PBE0 run on α-quartz SiO₂, (Ga_Si + Ga_Si) complex finished: binding energy (positive if they attract) (Ga_Si(0) + Ga_Si(0) → Ga_Si–Ga_Si(0)) = 0.83 eV, binding energy (positive if they attract) (Ga_Si(-1) + Ga_Si(0) → Ga_Si–Ga_Si(-1)) = 0.79 eV, binding energy (positive if they attract) (Ga_Si(-1) + Ga_Si(-1) → Ga_Si–Ga_Si(-2)) = -1.22 eV
PBE0 run on periclase (MgO), (B_Mg + Vac_Mg) complex finished: binding energy (positive if they attract) (B_Mg(+1) + v_Mg(+1) → B_Mg–v_Mg(+2)) = 0.74 eV, binding energy (positive if they attract) (B_Mg(+1) + v_Mg(0) → B_Mg–v_Mg(+1)) = 1.04 eV, binding energy (positive if they attract) (B_Mg(+1) + v_Mg(-1) → B_Mg–v_Mg(0)) = 1.46 eV, binding energy (positive if they attract) (B_Mg(+1) + v_Mg(-2) → B_Mg–v_Mg(-1)) = 1.87 eV
HSE06 hybrid DFT run on cubic BN, (Mg_B + Vac_B) complex (remark: Mg_B–v_B(0) can rearrange into a lower defect; Mg_B–v_B can rearrange into a lower defect) finished: binding energy (positive if they attract) (between neutral defects) = 1.27 eV
HSE06 hybrid DFT run on zinc-blende GaAs (space group F-43m, #216), (Si_As + Vac_As) complex (remark: v_As can rearrange into a lower defect) finished: binding energy (positive if they attract) (Si_As(-1) + v_As(+3) → Si_As–v_As(+2)) = 0.85 eV, binding energy (positive if they attract) (Si_As(-1) + v_As(+1) → Si_As–v_As(0)) = 0.41 eV, binding energy (positive if they attract) (Si_As(-1) + v_As(-1) → Si_As–v_As(-2)) = -0.12 eV